crystal; case; functional; remark; ¹⁷⁷Hf isotropic hyperfine parameter a_iso [MHz]; ¹⁷⁷Hf dipolar HFC A_dip (A∥ = A_iso + 2A_dip) [MHz]
monoclinic HfO2; complex formed by a tungsten atom occupying a hafnium lattice site and a carbon atom occupying an oxygen lattice site, charge -2, spin 1, on the O site with 4 Hf at a mean 2.20 Å, about C1 symmetry, nucleus: Hf with 6 O at 2.06 to 2.28 Å and 1 C at 2.17 Å, 3.24 Å from the atom with the most spin; PBEsol on HSE06 geometries; "hardly checked against measurements for such a metal; the isotropic part lacks core polarization"; 17.6; 0.68